At the r2SCAN level, CeIn7Pt2 [I4/mmm, No. 139] shows a mean Ce Bader volume of 22.0 Å³, a mean Pt Bader volume of 25.7 Å³ and a mean In Bader volume of 22.9 Å³.

According to r2SCAN, GaLaMgPd2 [I-4m2, No. 119] has a mean La Bader volume of 22.7 Å³, a mean Mg Bader volume of 6.3 Å³, a mean Pd Bader volume of 26.8 Å³ and a mean Ga Bader volume of 19.7 Å³.

According to r2SCAN, ScRuB2 [Pnma] has a mean Sc Bader volume of 9.9 Å³, a mean Ru Bader volume of 16.7 Å³ and a mean B Bader volume of 9.1 Å³.

According to r2SCAN, AlCo2Ta [P4/mmm, No. 123] has a mean Co Bader volume of 15.9 Å³, a mean Ta Bader volume of 13.6 Å³ and a mean Al Bader volume of 7.4 Å³.

At the r2SCAN level, Mg14NiSn [Amm2, No. 38] shows a mean Mg Bader volume of 13.7 Å³, a mean Ni Bader volume of 49.3 Å³ and a mean Sn Bader volume of 48.5 Å³.

According to r2SCAN, Pd5Pt7 [C2/m, No. 12] has a mean Pd Bader volume of 14.1 Å³ and a mean Pt Bader volume of 16.0 Å³.

At the r2SCAN level, As6Be2Ca3O20Si2Ti [P-3c1, No. 165] shows a mean Ca Bader volume of 11.7 Å³, a mean Be Bader volume of 1.4 Å³, a mean Ti Bader volume of 6.8 Å³, a mean Si Bader volume of 2.8 Å³, a mean As Bader volume of 18.8 Å³ and a mean O Bader volume of 14.8 Å³.

At the r2SCAN level, As3CoIr4La2 [P-4m2, No. 115] shows a mean La Bader volume of 19.8 Å³, a mean Co Bader volume of 12.1 Å³, a mean Ir Bader volume of 20.6 Å³ and a mean As Bader volume of 16.2 Å³.

According to r2SCAN+rVV10, Li2HgGeSe4 [I-42m] has a mean Li Bader volume of 3.6 Å³, a mean Hg Bader volume of 27.1 Å³, a mean Ge Bader volume of 15.7 Å³ and a mean Se Bader volume of 35.8 Å³.

At the r2SCAN+rVV10 level, MoS6Se2Ta3 [Imm2, No. 44] shows a mean Ta Bader volume of 12.6 Å³, a mean Mo Bader volume of 13.7 Å³, a mean Se Bader volume of 24.4 Å³ and a mean S Bader volume of 22.8 Å³.

According to r2SCAN, GdIrO6Rb2 [Fm-3m, No. 225] has a mean Rb Bader volume of 21.1 Å³, a mean Gd Bader volume of 14.4 Å³, a mean Ir Bader volume of 10.0 Å³ and a mean O Bader volume of 13.4 Å³.

According to r2SCAN, Y3MgCo [P-1] has a mean Y Bader volume of 22.6 Å³, a mean Mg Bader volume of 35.4 Å³ and a mean Co Bader volume of 29.7 Å³.

According to r2SCAN, C3In3Nb4Y2 [C2/c, No. 15] has a mean Y Bader volume of 15.5 Å³, a mean Nb Bader volume of 15.1 Å³, a mean In Bader volume of 26.3 Å³ and a mean C Bader volume of 13.5 Å³.

According to r2SCAN+U+rVV10, sinkankasite MnAl(HPO4)2(OH)·6H2O has a mean Mn Bader volume of 10.1 Å³, a mean Al Bader volume of 3.1 Å³, a mean H Bader volume of 1.7 Å³, a mean P Bader volume of 2.8 Å³ and a mean O Bader volume of 16.1 Å³.

At the r2SCAN level, MgSc2Zn3 [P4/mmm, No. 123] shows a mean Sc Bader volume of 12.2 Å³, a mean Mg Bader volume of 6.6 Å³ and a mean Zn Bader volume of 25.8 Å³.

According to r2SCAN+rVV10, Cs2SiTe4 [C2/m] has a mean Cs Bader volume of 41.2 Å³, a mean Si Bader volume of 15.6 Å³ and a mean Te Bader volume of 49.7 Å³.